{"compound": "zinc gallium oxide (ZnGa2O4)", "space_group": "Cmcm", "method": "HISS", "lowest q = 0 optical phonon frequency ν_opt (minus sign if imaginary) [cm-1]": -40.70}
{"compound": "CsRbHOCl", "space_group": "P1", "system": "-0.75% biaxial strain in the (001) plane", "method": "hybrid DFT (HSE06)", "lowest q = 0 optical phonon frequency ν_opt (minus sign if imaginary) [cm-1]": 34.19}
{"compound": "TaPt2Ag", "space_group": "P4/mmm", "method": "PET-OMat-S (machine-learned potential)", "lowest q = 0 optical phonon frequency ν_opt (minus sign if imaginary) [cm-1]": 84.15}
{"compound": "RbKZrF6", "space_group": "P312", "method": "DFT (LDA)", "remark": "doubtful: it relaxed to a cell whose proportions differ from the given one's by over 8%", "lowest q = 0 optical phonon frequency ν_opt (minus sign if imaginary) [cm-1]": -49.95}
{"compound": "BaHgIn3", "space_group": "I-4m2", "method": "HISS", "lowest q = 0 optical phonon frequency ν_opt (minus sign if imaginary) [cm-1]": 29.75}
{"compound": "Sb2SSeTe", "space_group": "P21/m", "system": "+3% biaxial strain in the (010) plane, other dimensions held", "method": "r2SCAN+D3(BJ)", "lowest q = 0 optical phonon frequency ν_opt (minus sign if imaginary) [cm-1]": 23.50}
{"compound": "In4AlN5", "space_group": "I-4m2", "method": "GFN1-xTB (tight binding)", "lowest q = 0 optical phonon frequency ν_opt (minus sign if imaginary) [cm-1]": 55.88}
{"compound": "Mg2BN2Cl", "space_group": "C2/c", "method": "MACE-MPA-0 (machine-learned potential)", "lowest q = 0 optical phonon frequency ν_opt (minus sign if imaginary) [cm-1]": 93.64}
{"compound": "Fe2Sb2O7", "space_group": "C2/m", "system": "on the lattice of Fe2As2O7", "method": "CHGNet 0.3.0 (machine-learned potential)", "remark": "doubtful: it relaxed to a cell whose proportions differ from the given one's by over 8%", "lowest q = 0 optical phonon frequency ν_opt (minus sign if imaginary) [cm-1]": 48.08}
{"compound": "Na4AgCl5", "space_group": "R-3m", "method": "DFT (r2SCAN)", "lowest q = 0 optical phonon frequency ν_opt (minus sign if imaginary) [cm-1]": 47.30, "one-third of the trace of the high-frequency dielectric tensor": 2.708, "orientationally averaged refractive index in the long-wavelength limit": 1.646, "refractive index difference ne − no": -0.032}
{"compound": "ScZrBi", "space_group": "P4/nmm", "method": "hybrid DFT (HSE06)", "lowest q = 0 optical phonon frequency ν_opt (minus sign if imaginary) [cm-1]": 66.54}
{"compound": "SrInAlTeSe3", "space_group": "Aem2", "method": "DFT-PBEsol", "lowest q = 0 optical phonon frequency ν_opt (minus sign if imaginary) [cm-1]": 44.55, "one-third of the trace of the high-frequency dielectric tensor": 7.223, "orientationally averaged refractive index in the long-wavelength limit": 2.688}
{"compound": "cubic CaTiO3", "space_group": "Pm-3m", "method": "hybrid DFT (HSE06)", "lowest q = 0 optical phonon frequency ν_opt (minus sign if imaginary) [cm-1]": -126.1}
{"compound": "Ti3Cu2Zn", "space_group": "P4/mmm", "method": "DFT-PBEsol", "lowest q = 0 optical phonon frequency ν_opt (minus sign if imaginary) [cm-1]": 105.7}
{"compound": "Cd2SnSiP4", "space_group": "I-4", "system": "biaxially strained by +2.4% in the (110) plane", "method": "DFT-PBEsol", "lowest q = 0 optical phonon frequency ν_opt (minus sign if imaginary) [cm-1]": 61.24}
{"compound": "Al5P4As", "space_group": "I-4", "system": "at 0.5 GPa", "method": "DFT (r2SCAN)", "lowest q = 0 optical phonon frequency ν_opt (minus sign if imaginary) [cm-1]": 148.6, "average κL at 300 K [W m⁻¹ K⁻¹]": 49.72, "basal-plane (⊥ c) lattice thermal conductivity at T = 300 K [W m⁻¹ K⁻¹]": 49.66, "lattice thermal conductivity κL along c at 300 K [W m⁻¹ K⁻¹]": 49.84, "direction-averaged lattice contribution to the thermal conductivity at 300 K with every element isotopically pure [W m⁻¹ K⁻¹]": 49.72}
{"compound": "FeNi3", "space_group": "I4/mmm", "method": "SevenNet-l3i5 (machine-learned potential)", "lowest q = 0 optical phonon frequency ν_opt (minus sign if imaginary) [cm-1]": 175.7}
{"compound": "HfZrSe2Te2", "space_group": "Cm", "method": "r2SCAN+D3(BJ)", "lowest q = 0 optical phonon frequency ν_opt (minus sign if imaginary) [cm-1]": 62.87}
{"compound": "Ti3Se2Te4", "space_group": "P-3m1", "method": "rVV10", "lowest q = 0 optical phonon frequency ν_opt (minus sign if imaginary) [cm-1]": 22.06}
{"compound": "CuHg2InSe4", "space_group": "Cm", "method": "vdW-DF3-opt1", "lowest q = 0 optical phonon frequency ν_opt (minus sign if imaginary) [cm-1]": 16.58}
{"compound": "CdI2-type hafnium(IV) selenide", "system": "+0.8% uniaxial strain parallel to [1-100]", "method": "PET-MAD-S 1.6+D3(BJ) (machine-learned potential)", "lowest q = 0 optical phonon frequency ν_opt (minus sign if imaginary) [cm-1]": 110.5}
{"compound": "ScAlN2", "space_group": "R-3m", "system": "at a pressure of 7.5 GPa", "method": "PET-OMAD-S (machine-learned potential)", "lowest q = 0 optical phonon frequency ν_opt (minus sign if imaginary) [cm-1]": 233.2, "average κL at 300 K [W m⁻¹ K⁻¹]": 30.26, "basal-plane (⊥ c) lattice thermal conductivity at T = 300 K [W m⁻¹ K⁻¹]": 31.13, "lattice thermal conductivity κL along c at 300 K [W m⁻¹ K⁻¹]": 28.53, "direction-averaged lattice contribution to the thermal conductivity at 300 K with every element isotopically pure [W m⁻¹ K⁻¹]": 30.27}
{"compound": "CuGe4S2Se3", "space_group": "R3m", "method": "PET-OMAD-S (machine-learned potential)", "lowest q = 0 optical phonon frequency ν_opt (minus sign if imaginary) [cm-1]": 34.61}
{"compound": "AuPS2", "space_group": "Pm", "method": "BEEF-vdW", "lowest q = 0 optical phonon frequency ν_opt (minus sign if imaginary) [cm-1]": 98.72}
{"compound": "HgZnS2", "space_group": "R3m", "method": "MACE-MPA-0 (machine-learned potential)", "lowest q = 0 optical phonon frequency ν_opt (minus sign if imaginary) [cm-1]": 23.39}
{"compound": "GaBP2", "space_group": "P3m1", "method": "SOGGA11", "lowest q = 0 optical phonon frequency ν_opt (minus sign if imaginary) [cm-1]": 40.15}
{"compound": "ZrPtPdZn", "space_group": "I-4m2", "method": "DFT-PBEsol", "lowest q = 0 optical phonon frequency ν_opt (minus sign if imaginary) [cm-1]": 113.1}
{"compound": "MgGaAlSeSTe2", "space_group": "P1", "system": "biaxially strained by +1.5% in the (010) plane", "method": "DFT (r2SCAN)", "lowest q = 0 optical phonon frequency ν_opt (minus sign if imaginary) [cm-1]": 67.65, "one-third of the trace of the high-frequency dielectric tensor": 5.986, "orientationally averaged refractive index in the long-wavelength limit": 2.447}
{"compound": "HfZnAl2", "space_group": "I4/mmm", "method": "DFT-PBEsol", "lowest q = 0 optical phonon frequency ν_opt (minus sign if imaginary) [cm-1]": 44.03}
{"compound": "Ga2B3As3Sb2", "space_group": "Imm2", "method": "DFT-PBEsol", "lowest q = 0 optical phonon frequency ν_opt (minus sign if imaginary) [cm-1]": 52.13}
{"compound": "fluorite-type AuIn2", "system": "biaxially strained by +0.5% in the (110) plane", "method": "MACE-MPA-0 (machine-learned potential)", "lowest q = 0 optical phonon frequency ν_opt (minus sign if imaginary) [cm-1]": 103.4}
{"compound": "β-dimagnesium silicide", "system": "-1.2% uniaxial strain parallel to [001]", "method": "DFT (r2SCAN)", "lowest q = 0 optical phonon frequency ν_opt (minus sign if imaginary) [cm-1]": 264.8}